{"compound": "MgPt2Zn", "space_group": "Cmmm", "method": "r2SCAN meta-GGA", "reflectance (450 nm) [%]": 53, "reflectance (550 nm) [%]": 59, "reflectance (633 nm) [%]": 62, "reflectance (650 nm) [%]": 63}